DFT results

MoOSe [P213, No. 198] by PBEsol → cell parameter a 5.562 angstrom